First-principles data

According to r2SCAN, SnHfLaNaO₆ (R3) has a mean electron mass of 0.82 m_e. According to PBEsol, ZrY₂O₅ (Cmcm) has a mean electron mass of 0.76 m_e. At the PBEsol+SOC level, MgSnTe2 (P3m1) (remark: doubtful) shows a mean electron mass of 0.30 m_e. At the HSE06 level, SnHgAg₂SeS₃ (Cm) shows a mean electron mass of 0.11 m_e. According to TM, Hg₃MgS₄ (P4̄3m) has a mean electron mass of 0.08 m_e. According to mBJ, Sc₂MgSeS₂Te (P1) has a mean electron mass of 1.66 m_e. According to PBEsol+D3, Al₂SeS (R3m) has a mean electron mass of 0.44 m_e. According to r2SCAN, Al₂MgSe₂S₂ (P2) has a mean electron mass of 0.29 m_e. At the PBEsol level, AlHgTeI (P3m1) (remark: doubtful: it relaxed to a cell whose proportions differ from the given one's by over 8%) shows a mean electron mass of 0.28 m_e. According to PBEsol, Zn₂HgMgSe₄ (P4̄m2) has a mean electron mass of 0.08 m_e. At the r²SCAN+rVV10 level, Pb₃CdS₃Se (R3m) shows a mean electron mass of 0.67 m_e. According to PBEsol, Na4Be4AsP3 (Imm2) (remark: doubtful) has a mean electron mass of 0.55 m_e. At the HSE06 level, InNaS₂ (I4̄2d) shows a mean electron mass of 0.30 m_e. According to PBEsol+SOC, KCsTe (F4̄3m) has a mean electron mass of 0.31 m_e. According to vdW-DF2, Zn₃Mg₃S₂Te₂Se₂ (Cm) has a mean electron mass of 0.13 m_e. At the PBEsol level, Ga₂Al₂InPAs₄ (Cm) shows a mean electron mass of 0.07 m_e.